Simulation summary

Q: What does PBEsol give for Na2MgZnAs2 (space group P-4m2, #115) (-2% biaxial strain in the (001) plane) (remark: without LO-TO splitting)?
A: The top optical phonon is 315 cm⁻¹.

Q: What does PBEsol give for Au3Zn (space group R-3m) (remark: doubtful: it includes the strain energy of another functional's geometry)?
A: The energy of formation is -0.09 eV per atom.

Q: What does r2SCAN give for Cd2Al3GaS8 (space group C2, #5) (+1.5% biaxial strain in the (010) plane)?
A: The mean electron mass is 0.27 electron masses.

Q: What does LDA give for Ga2B4N3P3 (space group P3m1, #156)?
A: The density of states within about 0.4 eV of the Fermi level is 0.177 states/eV per atom.

Task: estimate the revPBE result for Nb2WVO8 (space group C2/m, #12) (+0.8% biaxial strain in the (100) plane) (remark: not the ground state).
Answer: density of states within about 0.4 eV of the Fermi level 0.548 states/eV per atom, spin polarisation near the Fermi level 11.89 % and largest spin moment on one atom 1.911 μB

Q: What does PBEsol give for a two-dimensional (2D) nanosheet of tin monosulfide?
A: The electron affinity is 3.17 eV.

Task: estimate the HSE06@PBE result for cubic potassium niobate (+1% biaxial strain in the (001) plane).
Answer: calculated smallest direct gap 4.011 eV

Task: estimate the PBE+D3(BJ) result for WMo2S4Se2 (space group Cm, #8) (-0.75% uniaxial strain along [010]).
Answer: hole mass (harmonic mean over directions) 0.754 m_e, energy relative to the unstrained cell 0.717 meV/atom and uniaxial stress, positive in tension -1.592 GPa

Q: What does LAK give for LaVO2S (space group P4/mmm, #123) (remark: not the ground state)?
A: The density of states within about 0.2 eV of the Fermi level is 0.331 states/eV per atom, the spin polarisation near the Fermi level is 86.39 % and the largest spin moment on one atom is 1.696 μB.

Q: What does r2SCAN give for KRb3Ni2O4 (space group Amm2, #38) (-2.4% biaxial strain in the (001) plane)?
A: The net moment is 0.40 μB per atom.

Task: estimate the LDA result for WRu3O8 (space group Pmmm, #47) (+0.5% biaxial strain in the (001) plane).
Answer: calculated band gap 0.00 eV

Task: estimate the PBEsol result for Ru2PtPdSi4 (space group Pm, #6) (remark: doubtful: it includes the strain energy of another functional's geometry).
Answer: energy of formation -0.70 eV per atom

Q: What does PBEsol give for ordered In0.5Ga0.5Sb (space group P3m1, #156)?
A: The bulk modulus is 46 GPa.

Q: What does AM05 give for AlSc3O6 (space group R3, #146) (-1.5% uniaxial strain along [0001])?
A: The calculated band gap is 4.23 eV.

Q: What does r2SCAN give for VMoN2 (space group P-6m2, #187)?
A: The density of states within about 0.2 eV of the Fermi level is 0.535 states/eV per atom.

Q: What does HSE06@PBE give for zinc oxide (space group P63mc, #186)?
A: The calculated smallest direct gap is 2.406 eV.
Experiment gives ZnO (wurtzite, P63mc) a band gap of 3.2 eV.